Simulation summary

When the reaction Ir(EtCp)(chd)* + O* → Ir(chd)* + cyclo[C(CH2CH3)(O)CHCHCHCH]* on Ir(100) (chd: 1,3-cyclohexadiene) is calculated with optB88-vdW//rev-vdW-DF2 (remark: the same calculation in rev-vdW-DF2 missed its lab check; an adsorbed state has a lower form, perhaps behind a barrier; DFT didn't follow the whole path), the Ea relative to separately adsorbed reactants is 0.45 eV.